{"compound": "W3NbC2Si2", "space_group": "P3m1", "method": "PBEsol", "incompressibility [GPa]": 256}